Simulation summary

MACE-MPA-0 (machine-learned potential) run on Au2LaGe2 (#69) finished: average volume per atom = 21.4 Å³ per atom
r2SCAN run on TlMnCl3 (Pnma), (010) surface, 7.5 Å film finished: surface energy γ = 0.22 J/m²
LDA (VWN) run on NbTaN2 (#164), oxygen-for-nitrogen substitution (next to 6 Ta), O doping level: 16.7% finished: density of states N(E) averaged over approximately E_F ± 0.4 eV = 0.346 states/eV per atom
SOGGA run on ZnAg2F5 (#63), (010) slab, film thickness 10.8 Å (remark: doubtful: it includes the strain energy of another functional's geometry) finished: surface energy γ = 0.15 J/m²
PBEsol+SOC run on Al2Au2U (#67), (110) slab, film thickness 4.3 Å (remark: not the ground state) finished: WF = 4.23 eV
PBEsol run on ZnCdMgTe3 (#44) finished: average volume per atom = 31.7 Å³ per atom
BEEF-vdW run on ZrTi3N2 (Amm2), neutral N vacancy (next to 5 Ti and 1 Zr), 24-atom cell, from the pure elements (remark: doubtful: it includes the strain energy of another functional's geometry) finished: formation enthalpy = 3.98 eV
r2SCAN+rVV10 run on orthorhombic MgSiN2 (Pna21), Ir substituting for Mg, 1 in 8 finished: calculated largest eigenvalue gap in the neighborhood of the Fermi level = 1.141 eV, calculated ε(lowest unoccupied) − ε(highest occupied) = 1.141 eV [experiment: undoped MgSiN2 (Pna21): band gap 5.6 eV (X-ray emission and absorption)]
SOGGA run on Nb2FeS6 (#12), 2D slab, 1-layer (remark: doubtful: it includes the strain energy of another functional's geometry) finished: formation energy from the elements = -0.83 eV per atom
r2SCAN run on indium(III) antimonide-IV (#63), germanium-for-antimony substitution (6-fold site), 1/12 substitution (remark: doubtful: this method may have relaxed the cell to another structure than the given one) finished: density of states N(E) averaged over approximately E_F ± 0.4 eV = 0.379 states/eV per atom
PBEsol run on NiPtZr2Ge4 (#6), neutral platinum vacancy, 32 atoms/cell (remark: doubtful: the cell, or its vacuum, may be too small for this result) finished: average outward breathing displacement of the defect's nearest neighbours = -0.258 angstrom, maximum atomic displacement in the host lattice = 0.722 angstrom
r2SCAN run on In5Ga2P6As (R3m), Zn substituting for Ga (next to 4 P), 1 in 6 finished: lattice parameter a = 4.096 angstrom, unit-cell edge length c = 70.77 angstrom, avg. dopant–NN distance (4 neighbors) = 2.444 angstrom, relative change in volume per atom = -0.247 %
BLYP run on ZnIr3Sc2 (#164) finished: average volume per atom = 16.4 Å³ per atom
PBEsol+D3 run on BiSbSeTe2 (#166), 2D slab, 3L finished: m_e* = 0.08 m0
PBEsol+DMFT run on CoLa4Sb2 (#65) finished: calculated E_gap = 0.00 eV
PBEsol+D3(BJ) run on Al2Ga3P5 (#44) finished: average volume per atom = 20.1 Å³ per atom
MACE-MPA-0 (machine-learned potential) run on PdTaTiHf (#99) finished: bulk modulus B = 153 GPa
HSE12 run on ScGe2Sb3Te8 (Cm), sheet, 1 layer finished: calculated direct band gap = 0.354 eV
r2SCAN run on NiAl2O4 (I41/amd), Ta substituting for Ni, 1 in 4 (remark: doubtful: the run may have ended in a false, metastable or unconverged electronic or spin state) finished: density of states N(E) averaged over approximately E_F ± 0.4 eV = 0.068 states/eV per atom
r2SCAN run on Ag3CuCo2Sn2 (R-3m), neutral Co vacancy, 32-atom cell (remark: doubtful) finished: total spin magnetic moment of the cell = 10.14 Bohr magnetons
r2SCAN run on Ir2Ti3Ge3 (#189), aluminum-for-germanium substitution, 1/9 substitution finished: lattice parameter a = 7.041 angstrom, unit-cell edge length c = 2.927 angstrom, avg. dopant–NN distance (10 neighbors) = 2.793 angstrom, relative change in volume per atom = -0.340 %
HISS run on CaMg3Zn (P21/m), (010) surface, 4.3 Å film finished: WF = 3.14 eV
PBEsol run on GaInAuCa (#36), (110) slab, film thickness 12.5 Å finished: WF = 3.05 eV
PBEsol run on Al3Ga4MgBa2 (#115), neutral barium vacancy, 30 atoms/cell finished: density of states N(E) averaged over approximately E_F ± 0.4 eV = 0.364 states/eV per atom